Computed values

low-density amorphous structure of InGaZnO4 at 5.24 grams per cubic centimetre, In atom (neighbours O at 2.08, 2.10, 2.12, 2.13 and 2.14 Å; nearest metal In at 3.23 Å; 4.66 Å from the defect) at an O vacancy (charge +1; the missing O was bonded to 2 In, 1 Ga and 1 Zn; nearest metals Ga at 1.8 Å, Zn at 2.3 Å, In at 2.4 Å, In at 3.1 Å and Ga at 3.7 Å)
functional: LAK on r2SCAN geometries
remark: not checked against measurements; a learned potential made the glass; the isotropic part lacks core polarization; this form is never the stable one in HSE06
isotropic hyperfine constant A_iso of ¹¹⁵In: 132 MHz
¹¹⁵In hyperfine interaction along the principal axis of weakest coupling: 129 MHz
principal hyperfine parameter A_ii of ¹¹⁵In (second largest in magnitude): 129 MHz
largest-magnitude principal value of the ¹¹⁵In hyperfine tensor: 139 MHz

bare amorphous HfO2 surface, reaction Hf(NMe2)4 → Hf(NMe2)3* + NMe2* (Hf(NMe2)4 = tetrakis(dimethylamido)hafnium), 1.19 nm² supercell, gas pressure 10 Pa
functional: transition-state theory on r2SCAN+rVV10
remark: this method missed its lab check on sticking probabilities; one patch of a glass that a learned potential made; other bonds change too
log10(k_rev/s⁻¹) at 250 °C: 2.3
log10 γ (γ = reaction probability per collision) at 250 °C: 0.0

removal of one hydrogen atom from an isolated SiH3(CF3) molecule to leave SiH2(CF3)
functional: CCSD(T)//ωB97X-D3(BJ)
remark: not checked against measurements
bond dissociation energy (BDE) at 0 K: 3.96 eV

wurtzite AlN with Nd on 16.7% of the cation sites, stress-free, one quasi-random Al40Nd8N48 cell, single domain
functional: r²SCAN
remark: not checked against measurements
e33: 1.27 C m⁻²
e31: -0.60 C m⁻²
e15: -0.46 C m⁻²
clamped-film piezoelectric coefficient e31,f: -1.03 C m⁻²

the gas-phase reaction W(OEt)5 → W(OEt)4 + OEt
functional: a collision-limit estimate on ωB97M-V//PBE0-D3(BJ)
remark: not checked against measurements
log10 k_∞ (s⁻¹), upper bound, 200 °C: -14.3
log10 k_∞ (s⁻¹), upper bound, 300 °C: -8.4
log10 k_∞ (s⁻¹), upper bound, 400 °C: -4.2

vacant O site near the boundary between non-crystalline Hf0.5Zr0.5O2 and non-crystalline SiO2, interface 1, depth 5.6 Å into a-Hf0.5Zr0.5O2, 3 zirconium neighbors
functional: HISS
remark: one site in one model; the glass itself may hold the carrier; not converged with the cell's size; the same calculation in HSE06 missed its lab check
0/-1 trap level above the valence band edge of amorphous Hf0.5Zr0.5O2: 5.36 eV
-1/-2 trap level above the valence band edge of amorphous Hf0.5Zr0.5O2: 5.46 eV

dimer-reconstructed Si(100)-(2×1) surface with each dimer atom capped by one F, etch step F2(g) → F (on a further Si) + F (on a further Si and a further Si), with the surface's Si-Si parted (the first reaction of F2 near the Si-Si dimer bond of (*Ge)2(*SiF)SiF; Ge in place of two of the site's Si neighbours), 1.18 nm² surface cell
functional: HSE06-D3(BJ)//r2SCAN+rVV10
remark: not checked against measurements
adsorption energy of the unreacted molecule (negative = exothermic): -0.02 eV
reaction energy relative to the separated reactants: -5.60 eV

clean (110) surface of molybdenum, reaction Mo(NtBu)2(NMe2)2 → Mo(NtBu)2(NMe2)* + NMe2* (Mo(NtBu)2(NMe2)2 = bis(tert-butylimido)bis(dimethylamido)molybdenum) at a full inhibitor layer of butylphosphonic acid (bound by BuPO3H2 → PC4H10O3* + ½ H2; 5.9 per nm²), 1.54 nm² supercell
functional: rev-vdW-DF2//r2SCAN+rVV10
remark: not checked against measurements; a structure isn't fully relaxed; a surface atom is drawn up, over an unknown barrier; an inhibitor lifts off the surface, over an unknown barrier; from a constrained structure, not a true saddle; includes a rearrangement of the surface; its electronic state is in doubt; the inhibitors move aside, over an unknown barrier
TS energy relative to separated reactants: 4.17 eV
E_a from the adsorbed state: 4.69 eV
E_TS(inhibited) − E_TS(uninhibited), each at its best site: 8.19 eV

the aqueous oxidation of the Si-Si bond of SiH2F-SiH3 (a cluster model of silicon) by HO2⁻, 3 further explicit waters, etchant at 1 mol/L, multistep oxidation
functional: PBE0-D3(BJ)/SMD//B3LYP-D4
remark: this method missed its lab check; no saddle was found, so a constrained structure stands in for it; in ωB97M-V/SMD it lies below a neighboring minimum, so is no barrier from that side
Gibbs free energy of the first transition state (Si-O bond formation) relative to the separated reactants at 25 °C: 15.3 kJ mol⁻¹

transfer of the cyclo[C(CH2)CHCHCHCH] ligand from Rh(cyclo[C(CH2)CHCHCHCH])(chd)* to the Rh(111) surface, leaving Rh(chd)*, chd: 1,3-cyclohexadiene
functional: harmonic transition-state theory on RPBE//rev-vdW-DF2
remark: no saddle, as the path falls straight to the products
log10 of the forward rate coefficient in s⁻¹ at 200 °C: 11.0
log10 of the forward rate coefficient in s⁻¹ at 300 °C: 11.3
log10 of the forward rate coefficient in s⁻¹ at 400 °C: 11.6
log10 of the reverse rate coefficient in s⁻¹ per surface site at 300 °C, for unit coverages of the reacting species: 3.1

aqueous HF + HCl etch step that breaks the Ge-Si bond of the SiGe model cluster Ge(SiH3)(OH)2-SiH3, extra explicit H2O: 3, etchant: 1 mol/L, preassociated, mechanism: associative
functional: ωB97M-V/C-PCM//B3LYP-D4
remark: this method missed its lab check; ωB97M-V's barriers for Ge and SiGe are far above those from measured etch rates
ΔG‡ at 25 °C (maximum rise in G from the reactants or any prior minimum): 157.8 kJ mol⁻¹
base-10 logarithm of the per-bond Eyring rate in s⁻¹ at 25 °C and a pre-associated etchant concentration of 1 mol L⁻¹: -14.9

amorphous 1:4:1 indium-gallium-zinc oxide, Ga atom (neighbours O at 1.81, 1.81 and 1.90 Å; H at 1.59 Å; nearest metal Zn at 3.11 Å; 1.59 Å from the defect) at an O vacancy holding one H (charge +1; as H on metal; the missing O was bonded to 3 Ga; nearest metals Ga at 1.8 Å, Ga at 2.0 Å, Ga at 2.1 Å, Ga at 2.8 Å and Ga at 3.4 Å)
functional: HSE06 ΔSCF on r2SCAN geometries
remark: not checked against measurements; a learned potential made the glass; without the cell's charged background, about 0.2 eV higher per unit of positive charge
Ga 2p core-level binding energy shift relative to the Ga average in the defect-free film: -0.34 eV

reaction V(OH)2(g) + e⁻ → V(OH)(g) + OH⁻(g)
functional: CCSD(T)//ωB97X-D3(BJ)
remark: not checked against measurements
thermodynamic threshold energy at 0 K: 3.64 eV

SiCl3OH* on tetragonal MoSi2(110) (Mo/Si termination)
functional: RPBE//rev-vdW-DF2
remark: the same calculation in rev-vdW-DF2 missed its lab check
adsorption energy (negative values indicate binding): -0.30 eV
energy of formation from H2O(g), SiH4(g), HCl(g) and H2(g): -3.13 eV

GaN (space group P63mc) doped with 1.2×10²¹ cm⁻³ Sn (2.78% of the Ga sublattice), periodic charge-neutral doping, pristine r2SCAN lattice constants, SOC not included
functional: TASK on r2SCAN geometries
remark: the same calculation in HSE06 missed its lab check
Fermi energy measured from the top of the valence band: 4.024 eV
energy upshift ΔE of the fundamental absorption edge: 1.229 eV
electron optical mass: 0.494 mₑ
bare plasma frequency ω_p: 1.85 eV

H-covered Ge(111), neutral As atom on Ge's site, 1.25 nm² cell
functional: rev-vdW-DF2//r2SCAN+rVV10
remark: r2SCAN+rVV10 missed its lab check
segregation energy from the eighth atomic layer to the top atomic layer (negative if favourable): 0.18 eV
segregation energy from the eighth atomic layer to the second atomic layer (negative if favourable): 0.10 eV
segregation energy from the eighth atomic layer to the third atomic layer (negative if favourable): 0.06 eV
segregation energy from the eighth atomic layer to the fourth atomic layer (negative if favourable): 0.04 eV
segregation energy from the eighth atomic layer to the top atomic layer, with that site's H gone to the gas as ½ H2 (negative if favourable): -0.92 eV

vacant O site near the interface of the Hf0.5Zr0.5O2/SiO2 stack on the (001) face of Si, 1.7 Å into the amorphous Hf0.5Zr0.5O2 from interface 2, the first interface of SiO2 with Hf0.5Zr0.5O2, total charge +1, reaction: H in the O vacancy → the vacancy + H on a nearby anion
functional: HSE06
remark: one path at one site in one model; not checked against measurements
forward activation energy: 2.01 eV
reverse activation energy: 0.29 eV
ΔE = E_final − E_initial: 1.72 eV

gas-phase reaction BMe2(OSiH3) → BMe(OSiH3) + Me
functional: CCSD(T)//PBE0-D3(BJ)
remark: not checked against measurements
DH_298 (bond dissociation enthalpy): 424.3 kJ mol⁻¹

reaction cyclo[CCHCHCHCHCH]* → CHCHCHCHCHC* on Ru/Si-terminated CsCl-type RuSi(110)
functional: optB88-vdW//rev-vdW-DF2
remark: the same calculation in rev-vdW-DF2 missed its lab check
activation energy from the adsorbed reactant: 1.54 eV

clean Si(001)-2×1, strained by −3.0% in its plane, with its top layer of As, reaction 2 As (top layer) → As2(g) + a dimer vacancy (desorption of a group V dimer) at the two atoms of one dimer (bare As and bare As), 2.22 nm² cell
functional: HSE06-D3(BJ)//r2SCAN+rVV10
remark: not checked against measurements; for the first to leave a perfect terrace
ΔE_rxn (separated products): 6.56 eV

gaseous MoF5(NHtBu)⁺, doublet, cation of: (tert-butylamido)pentafluoromolybdenum
functional: ωB97X-D3(BJ)
remark: the ion is at best metastable
energy of zero-point vibrations: 4.110 eV

GaP, Ga vacancy, q = -3, without phonon-carrier scattering
functional: PBEsol (partly with r2SCAN force constants) + T-matrix and Boltzmann transport
remark: the same calculation in r2SCAN missed its lab check on dopants that give free carriers; the defect's scattering is probably a little low; the change in the bonds probably reaches beyond the atoms calculated; from a small supercell, whose images affect the defect strongly; a lower structure may have been missed; this charge state may not be the stable one
critical defect density n_c for a 10% loss of lattice thermal conductivity (LTC) at room temperature: 1.7e+18 cm⁻³
critical defect density n_c for a 50% loss of lattice thermal conductivity (LTC) at room temperature: 2.5e+19 cm⁻³

alpha-Al2O3 [R-3c], C dopant on an Al site (C(Al)), charge 0, spin 1/2, about C3 symmetry, nucleus: O with 1 C at 1.40 Å and 3 Al at 1.95 to 2.19 Å, 1.4 Å from the atom with the most spin, mean of 3 alike
functional: r2SCAN on HSE06 geometries
remark: in a test radical the isotropic part was over 25% off the all-electron value
isotropic hyperfine parameter a for ¹⁷O: -41.2 MHz
¹⁷O anisotropic hfi parameter (A∥ − a)/2: -11.8 MHz

OH-terminated amorphous Ta2O5 (4.7 OH nm⁻²), reaction [C5H7O2]* + MoCl5 → Cl* + [C5H7O2]MoCl4* at a full inhibitor layer of acetylacetone (enol) (bound by Hacac + OH* → C5H7O2* + H2O; 3.1 per nm²), less one molecule per cell,, 1.27 nm² supercell, gas pressure 10 Pa
functional: transition-state theory on HSE06-D3(BJ)//r2SCAN+rVV10
remark: not checked against measurements; in the adsorbed product the ligand only bridges to the surface; one patch of a glass that a learned potential made; the product can fall back, so it assumes a further step that takes 1 s; the slab has a lower form; with estimated vibrations
log10 of the site-normalised net rate (s⁻¹) at 250 °C, parallel reactions not considered: -5.9
log10 of the site-normalised net rate (s⁻¹) at 400 °C, parallel reactions not considered: -6.2
log10 of the site-normalised net rate (s⁻¹) at 550 °C, parallel reactions not considered: -7.5